Calculated properties

Formula & Functional & Depth of the first electron [eV] & Relaxation energy of the first electron [eV] & Correlation energy U [eV] \\
\hline
4-coordinated vacancy neighboring one dopant atom in Mg-doped polar HfO$_2$ for Δμ(O) = −2 eV & VASP (PBEsol, Makov-Payne) & 1.32 & 1.13 & 0.242 \\